Calculated properties

Compound; Space group; Case; Method; Remark; Result; expt.
GaAlAsSb; P3m1; (11-20) surface, 4.2 Å film; DFT (PBE); -; electron affinity (EA) 3.72 eV; -
SnPtS₂Se₂; P3m1; neutral Sn_Se center (next to 3 Pt), 24-atom supercell, elemental reference states; r2SCAN+D3(BJ)-ATM; -; ΔEf 1.21 eV; -
alpha-cristobalite SiO2; P41212; (001) surface, 8.9 Å film; BKS (force field); -; surface energy per unit area 3.12 J/m^2; SiO2 (amorphous): mean surface energy 0.259 J/m² (296 K, surface enthalpy, dried precipitated silica gel, heat of solution calorimetry)
LiPt; -; (112̄0)-oriented film, approximately 8 Å thick, with Au on the outermost Li sites; DFT (PBE); -; vacuum work function 5.05 eV; -
PtPdSe2S2; Pc; -; HSE06@PBE; -; theoretical Eg^dir 1.540 eV; -
ScInO₃; R32; -; MACE-MPA-0 (machine-learned potential); -; ΔEf -2.68 eV/atom; -
GaAlO3; R32; neutral Al vacancy, 40-atom cell; DFT (PBEsol); -; "net μ_spin per cell 3 μ_B; maximum site-projected spin moment 0.323 μ_B"; -
Ag2F; P-3m1; (11-20) surface, 4.3 Å film; PBE+D4; -; surface energy per unit area 0.99 J/m^2; -
Li₄SSe; R3̄m; -; DFT (PBE); -; atomic volume 16.9 Å³ per atom; -
In2Ga4SeS5; -; neutral Ga vacancy (site 3 of 4) in a sheet, 36-atom cell; DFT (r2SCAN); -; "theoretical widest gap in the density of states around EF 1.467 eV; theoretical energy separation between the highest filled and lowest empty states 0.000 eV"; -
Ba₄Zr₂SnPbO₁₂; I4/mmm; -; revPBE; -; atomic volume 15.5 Å³ per atom; -
HgZn₃S₄; Pm; neutral V_Zn center (site 3 of 3), biaxially strained by +2% in (010) (hexagonal {11-20}), supercell of 32 atoms, referenced to the elemental phases; DFT-LDA; doubtful: it includes the strain energy of another functional's geometry; ΔEf 3.87 eV; -